{"compound": "Ca2O4Ti", "space_group": "Fddd", "system": "calculated at 600 K", "method": "DFT (r2SCAN)", "lattice thermal conductivity along the a axis [W/m-K]": 2.2, "phonon thermal conductivity along b [W/m-K]": 3.1, "c-axis lattice thermal conductivity [W/m-K]": 3.3}
{"compound": "orthorhombic GeS2", "space_group": "Fdd2", "system": "at 300 K", "method": "r²SCAN+rVV10", "lattice thermal conductivity [W/m-K]": 0.97, "monoisotopic lattice thermal conductivity [W/m-K]": 0.99, "lattice thermal conductivity of a polycrystal with 100 nm grains [W/m-K]": 0.80, "lattice thermal diffusivity [mm²/s]": 0.68, "isochoric heat capacity Cv [MJ/(m³ K)]": 1.43, "specific-heat-weighted anharmonic phonon linewidth in percent of frequency": 2.2}